{"compound": "Pb4Zn3Se7", "space_group": "R3m", "system": "at 1 GPa", "method": "PBEsol", "change in volume [%]": -1.535}
{"compound": "lead tin zinc telluride (PbSn2ZnTe4)", "space_group": "Pmm2", "system": "under 1.5 GPa", "method": "r2SCAN", "change in volume [%]": -4.843}
{"compound": "Y3InN2", "space_group": "P63/mmc", "system": "at 4 GPa", "method": "r2SCAN", "change in volume [%]": -3.389}
{"compound": "lanthanum titanium oxide (La4Ti3O12)", "space_group": "R-3", "system": "under 12 GPa", "method": "HSE06", "change in volume [%]": -6.190}
{"compound": "titanium platinum sulfide (TiPt2S6)", "space_group": "R-3", "system": "under 1.5 GPa", "method": "HSE06+D3", "change in volume [%]": -5.359}
{"compound": "Au2In2Sb", "space_group": "P3m1", "system": "at 1 GPa", "method": "r2SCAN", "change in volume [%]": -1.502}
{"compound": "MoPO5", "space_group": "C2/c", "system": "under 8 GPa", "method": "r2SCAN", "change in volume [%]": -10.35}
{"compound": "Na2ZnSiSe4", "space_group": "I-4", "system": "under 4 GPa", "method": "HSE06", "change in volume [%]": -12.29}
{"compound": "Ce2GeCl2", "space_group": "P-3m1", "system": "under 4 GPa", "method": "rev-vdW-DF2", "change in volume [%]": -10.05}
{"compound": "Ru2Ir9Co intermetallic", "space_group": "P4/mmm", "system": "under 1.5 GPa", "method": "r2SCAN", "change in volume [%]": -0.427}
{"compound": "In2Al4As5Sb", "space_group": "P3m1", "system": "under 2 GPa", "method": "HSE06", "change in volume [%]": -2.816}
{"compound": "La2IrO5", "space_group": "I4/m", "system": "at 7.5 GPa", "method": "r2SCAN", "change in volume [%]": -4.787}
{"compound": "Pb3Zn2STe4", "space_group": "R3m", "system": "under 6 GPa", "method": "r2SCAN", "change in volume [%]": -17.18}
{"compound": "ordered Sn0.5Ge0.125Si0.375", "space_group": "P3m1", "system": "under 3 GPa", "method": "r2SCAN", "change in volume [%]": -4.813}
{"compound": "vanadium boride (V2B)", "space_group": "I4/mcm", "system": "under 10 GPa", "method": "r2SCAN", "change in volume [%]": -3.584}
{"compound": "LuNiPb intermetallic", "space_group": "P63mc", "system": "under 4 GPa", "method": "r2SCAN", "change in volume [%]": -4.178}